Simulation summary

Formula & Space group & Case & Method & Near-Fermi-level density of states (DOS, window half-width ≈ 0.2 eV) [states/eV per atom] \\
\hline
Zr2TiIr2In3(010) surface & Amm2 & 6.4 Å thick & r²SCAN+SOC & 0.808 \\
Ca2RuGa3 & P63/mmc & (10-10) surface, 9.5 Å film & r²SCAN & 0.554 \\